DFT results

Formula & Symmetry & Case & Method & Remark & Result \\
\hline
Ga$_2$GeNa$_2$O$_6$ & C2/m & oxygen vacancy, lattice site 8j, frac. coords. 0.22 0.16 0.69, grown under conditions where the defect forms most readily & r²SCAN with HSE06 band edges & further charges may be stable & ΔE$_f$(q = +2) with the Fermi energy at the VBM -3.57 eV; ΔE$_f$(q = +1) with the Fermi energy at the VBM -0.67 eV; ΔE$_f$(q = 0) with the Fermi energy at the VBM 2.50 eV \\
MgN$_2$Zr & I4$_1$/amd & antisite magnesium on the zirconium sublattice, under the most favorable growth conditions for the defect & r²SCAN with HSE06 band edges & further charges may be stable & ΔE$_f$(q = 0) with the Fermi energy at the VBM 3.32 eV; ΔE$_f$(q = -1) with the Fermi energy at the VBM 3.32 eV; ΔE$_f$(q = -2) with the Fermi energy at the VBM 3.33 eV \\